Simulation summary

Calculations on B on Si's site next to Zr on Si's site in alpha-quartz SiO2 (space group P3221) (charge -1) with r²SCAN yield a Bader charge on a single O atom at 0.7 Å from the defect centre of -1.38 e, a Bader charge on a single O atom at 2.0 Å from the defect centre of -1.60 e, a Bader charge on a single O atom at 2.5 Å from the defect centre of -1.60 e, a Bader charge of one O atom 2.6 Å from the defect center (lower value of the 2 types at that distance) of -1.59 e, a net Bader charge of one oxygen atom located 2.6 Å from the center of the defect, for the higher-valued of 2 kinds of site there of -1.47 e and a Bader charge on a single O atom at 2.9 Å from the defect centre of -1.47 e.